DFT results

- WRu2Si, (110) film, about 8 Å thick (on the ordered crystal's own axes): PBEsol density of states within about 0.2 eV of the Fermi level 0.772 states/eV per atom
- monoclinic ordered Cs0.5K0.5AlTe2 in C2, #5: HSE06 formation energy -0.94 eV/atom
- tetragonal La2Ir4RhGe3 in P-4m2, #115, neutral point defect Ir_Ge (4-fold site), 30-atom simulation cell, with respect to the elemental phases: r2SCAN formation energy 1.47 eV
- rhombohedral CuAl4 in R-3m, #166: PBEsol volume 15.0 Å³/atom